Calculated properties

Ni2TmP2 [#139]
functional: r²SCAN
shear modulus μ: 91.8 GPa
Young's modulus E: 232 GPa
transverse contraction ratio: 0.26
calculated density: 8.53 g/cc
bulk modulus: 164 GPa
elastic anisotropy (universal index): 0.33

MoMnO4 [#82]
functional: r2SCAN+U+rVV10
Mn 3d electron count per atom (filled states): 5.1
occupied Mn 3d band center relative to the valence band maximum: -1.71 eV
Mo 4d electron count per atom (filled states): 3.4
occupied Mo 4d band center relative to the valence band maximum: -4.66 eV
O 2p electron count per atom (filled states): 4.9
occupied O 2p band center relative to the valence band maximum: -3.07 eV

Bi2Na2Rb3Fr [#156]
functional: r2SCAN+rVV10
volume: 44 Å^3/atom

C13H13NO2S [#2]
functional: r2SCAN+rVV10
DOS effective mass m_d* of the conduction band: 7.1 m_0
N_C (300 K): 4.7e+20 cm^-3
energy separation to the next conduction band: 0.08 eV
hole mass: 27 m_0
m_dh*: 14 m_0
effective density of states for holes at T = 300 K: 1.3e+21 cm^-3

Ca3Cu2V3O12 [Fddd]
functional: r2SCAN+U
V–O nearest-neighbor distance: 1.71 Å
Cu–O nearest-neighbor distance: 2.04 Å
Ca–O nearest-neighbor distance: 2.40 Å

In2NiMg8 [#71]
functional: r²SCAN
nickel electric field gradient (V_zz): -2.20 ×10²¹ V/m²
quadrupole asymmetry parameter for nickel: 0.79
unsigned quadrupole coupling constant (QCC) of Ni: 8.63 MHz
frequency of the uppermost Ni NQR line: 4.75 MHz
indium electric field gradient (V_zz): -4.03 ×10²¹ V/m²
quadrupole asymmetry parameter for indium: 0.02

ScPd5P [P4/mmm]
functional: r²SCAN
worst-axis ρ_0λ: 28.1 ×10⁻¹⁶ Ω m²

C24H24FeN6O2S2 [#2]
functional: r2SCAN+rVV10
magnetic moment: 0.1 μB/atom

ZrRh5Al4 [P4/mmm]
functional: r²SCAN
worst-axis ρ_0λ: 22.6 ×10⁻¹⁶ Ω m²

BaCO3 [#15]
functional: r²SCAN
mean Ba Bader volume: 24.9 Å^3
mean C Bader volume: 3.5 Å^3
mean O Bader volume: 16.5 Å^3

V2HfO6 [#8]
functional: r2SCAN+U
formation enthalpy: -2.9 eV/atom

TiCs2Se3 [#63]
functional: HSE06
calculated direct band gap: 1.75 eV
calculated band gap with SOC: 1.74 eV

PdRhSi2 [#26]
functional: r²SCAN
plasma energy: 3.93 eV
square root of the mean-square Fermi velocity: 5.83 ×10⁵ m/s
ρ·λ: 19.8 ×10⁻¹⁶ Ω m²
minimum unscreened plasma frequency: 2.58 eV
largest intraband plasma frequency: 4.86 eV
best-axis ρλ: 15.1 ×10⁻¹⁶ Ω m²

Rh12Sr2P7 [#147]
functional: r²SCAN
formation enthalpy: -0.9 eV/atom

CeK2Ge2O6 [#12]
functional: r2SCAN+U
mean K Bader volume: 19.5 Å^3
mean Ce Bader volume: 15.9 Å^3
mean Ge Bader volume: 11.6 Å^3
mean O Bader volume: 17.2 Å^3

InCuRhHf [#216]
functional: r²SCAN
volume: 16 Å^3/atom